{"compound": "baddeleyite-type HfO2", "system": "vacancy–H complex (v(Hf)–H(i)), charge -1, at a 3-fold site of O, C1 symmetry, local vibrational mode: the 2nd highest of 3, shared by the defect's O and H", "method": "PBEsol at r²SCAN's lattice", "remark": "its lab check passed, but had no case like this; the structure may be metastable in r2SCAN; the structure changed as it relaxed", "harmonic frequency ω [cm⁻¹]": 898}
{"compound": "clean W(110)", "system": "surface W atom (bonded to 10 W, and to 2 C of the adsorbate; 0.1 Å above the adsorbate-free surface's top heavy atom) beside reacted thiophene (split into C4H4 (on W) and S (on W)), areal coverage of 0.88 per square nanometer", "method": "RPBE ΔSCF on r²SCAN+rVV10 geometries", "remark": "its lab check passed, but had no case like this; other products may be lower", "binding energy Eb of the tungsten 4f7/2 level with respect to the Fermi energy after calibration to one experimental line [eV]": 31.26, "W 4f7/2 binding energy shift relative to the substrate peak [eV]": -0.13}
{"compound": "intermediate in the aqueous cleavage of the Ti-N bond of TiF3-NH2 (a cluster model of the oxidised surface of a nitride of Ti) by HF with H3O⁺", "system": "3 further explicit waters, etchant at 1 mol/L, its parts already together, a path on which the metal first binds the new group; at this point: with the bond whole and a new group other than water on the metal", "method": "B3LYP-D4/C-PCM", "Ti–N_LG distance (LG: leaving group) [angstrom]": 2.199, "Ti–O bond distance (new bond) [angstrom]": 2.111, "bond angle between the newly attached and departing groups [deg]": 86}
{"compound": "gas-phase dissociation AlCl2(OiPr) → AlCl(OiPr) + Cl", "method": "ωB97M-V//ωB97X-D3(BJ)", "remark": "not checked against measurements", "bond strength (BDE, 0 K) [eV]": 5.12}
{"compound": "abstraction Ga(CH3)3(g) + H(g) → Ga(CH2)(CH3)2(g) + H2(g)", "method": "transition-state theory with Eckart tunneling on ωB97M-V//ωB97X-D3(BJ)", "log10 of the per-collision reaction probability at 100 °C in the high-pressure limit": -6.0, "log10 of the per-collision reaction probability at 200 °C in the high-pressure limit": -5.2, "log10 of the per-collision reaction probability at 300 °C in the high-pressure limit": -4.6, "log10 of the per-collision reaction probability at 400 °C in the high-pressure limit": -4.2}
{"compound": "wurtzite AlN doped with 4.17% Dy on the cation sites", "system": "no applied stress, one SQS realization with cell contents Al46Dy2N48, uniformly poled (one domain)", "method": "PBEsol", "remark": "not checked against measurements", "piezoelectric tensor component e33 [C/m2]": 1.64, "piezoelectric tensor component e31 [C/m2]": -0.65, "piezoelectric tensor component e15 [C/m2]": -0.36, "thin-film piezoelectric stress constant e31,f (clamped) [C/m2]": -1.20}
{"compound": "bare (0001) surface of α-Al2O3", "system": "surface Al atom (bonded to 3 O, and to N of the adsorbate; 0.3 Å above the adsorbate-free surface's top heavy atom) beside intact adsorbed SiH2(NEt2)2, areal coverage of 0.73 per square nanometer", "method": "HSE06 ΔSCF on r²SCAN+rVV10 geometries", "remark": "its lab check passed, but had no case like this; partly dissociated, with a bond stretched by over 18%", "Al 2p3/2 binding energy shift relative to the substrate peak [eV]": -0.84}
{"compound": "the hcp Ru(0001) / 11 atomic planes of N-terminated rock-salt TiN(111) / hcp Ru(0001) junction", "system": "listed from the bottom up, matched at 9:7:9 surface cells, strained by up to 1.6%, each crystal's close-packed rows turned from the last one's by 19° then 19°", "method": "r2SCAN", "remark": "this method missed its lab check; an idealized interface", "W_adh (TiN/upper Ru) [J m-2]": 2.58}
{"compound": "CH3CH(CH3)C(CH3)CH3 on Ru(10-11)", "method": "rev-vdW-DF2", "total net Bader charge summed over the adsorbate atoms [e]": -0.12, "change in work function due to adsorption of one adsorbate per 0.93 nm² [eV]": -1.16, "harmonic ν_max of the adsorbate [cm⁻¹]": 3025}
{"compound": "Si", "system": "B–Zn complex (B(Si)–Zn(Si)), spin state with total moment 0 μB for defect charge -1 and 1 μB for defect charge -2", "method": "HSE06", "remark": "the pair isn't bound at some charges; such values missed their lab check", "relaxation energy in charge state -1, from the equilibrium geometry of charge state -2 [eV]": 0.26, "SHR in charge state -1, from the geometry of charge state -2": 19, "effective mode energy in charge state -1, one-dimensional -1/-2 configuration coordinate [meV]": 14, "relaxation energy in charge state -2, from the equilibrium geometry of charge state -1 [eV]": 0.27, "SHR in charge state -2, from the geometry of charge state -1": 16, "effective mode energy in charge state -2, one-dimensional -1/-2 configuration coordinate [meV]": 17}
{"compound": "low-density a-InGaZnO4 model with ρ = 4.75 g·cm⁻³", "system": "O atom (neighbours Ga at 1.83 Å (which has 4 O), Zn at 2.00 Å (4 O), In at 2.06 Å (5 O)), no defects, quench #7", "method": "r²SCAN ΔSCF", "remark": "not checked against measurements; a learned potential made the glass", "O 1s chemical shift in binding energy, referenced to the average of all O sites in the defect-free film [eV]": 0.14}
{"compound": "the gas-phase reaction Al(N(CH3)2)2(EtCp) → Al(N(CH3)2)2 + EtCp", "method": "ωB97M(2)//PBE0-D3(BJ)", "remark": "not checked against measurements", "enthalpy of reaction at 298 K [kJ mol⁻¹]": 320.9}
{"compound": "dissociative ionization of gas-phase NH2 by electron impact to give NH⁺ + H + 2e⁻", "method": "ωB97M-V//ωB97X-D3(BJ)", "remark": "not checked against measurements; a ground state's spin is unsure", "thermodynamic threshold energy at 0 K [eV]": 17.40}
{"compound": "bare (010) β-Ga2O3", "system": "Cl atom (bonded to 2 Ga of the surface) of the adsorbed product of the step HfCl4 → HfCl3* + Cl*, areal coverage of 0.73 per square nanometer", "method": "r²SCAN ΔSCF on r²SCAN+rVV10 geometries", "remark": "its lab check passed, but had no case like this; the surface is metastable, as it has a lower form; the product may have lower forms", "Cl 2p3/2 core-level binding energy (CLBE, from the surface's pre-adsorption vacuum level, aligned to one measured peak) [eV]": 205.39}
{"compound": "InAs (F-43m) with Mg on 3.7% of the In sites (6.6×10²⁰ cm⁻³)", "system": "periodic array of neutral dopants, at the undoped r2SCAN+rVV10 lattice, no spin-orbit coupling", "method": "HSE06 on r²SCAN geometries", "remark": "this method missed its lab check", "blue shift of the absorption edge [eV]": 0.460, "m*_opt (holes) [m_0]": 0.469, "unscreened plasma frequency [eV]": 1.39}
{"compound": "B2Mo3", "space_group": "P4/mbm", "system": "r2SCAN lattice parameters and atomic positions", "method": "PBEsol", "vF (Fermi-surface average) [×10⁵ m/s]": 5.65}